compound & symmetry & system & functional & result \\
\hline
Si & - & two-dimensional crystal & GFN1-xTB (tight binding) & average two-dimensional elastic modulus E2D 57.02 N/m \\
cubic perovskite BaTiO3 & - & - & PET-OMat-S+D3(BJ) (machine-learned potential) & lowest zone-center optical phonon frequency (negative if imaginary) -218.9 cm^-1 \\
SrCa2Ni3O6 & #65 & - & PBE & net magnetic moment μ 0.11 μB/atom \\
ZrSnSSe3 & #156 & +2% biaxial strain in (0001), no Poisson relaxation & CHGNet 0.3.0+D3(BJ) (machine-learned potential) & strain energy Es 4.937 meV/atom; half-trace of the in-plane stress tensor (compression negative) 1.601 GPa \\
cubic In2Ge2O7 & - & under 6 GPa pressure & PBEsol & conduction-band effective mass 0.20 mₑ \\
cubic Cs3Sb & - & +1.2% uniaxial deformation along [110] & PET-OMAD-S (machine-learned potential) & strain energy Es -1.040 meV/atom; uniaxial stress (+ tensile, − compressive) -0.108 GPa \\
GeBiSb3S7 & #156 & - & rev-vdW-DF2 & conduction-band effective mass 0.21 mₑ \\
InNbP2Cl2 & #10 & - & vdW-DF-C09 & ΔEf -0.45 eV atom⁻¹ \\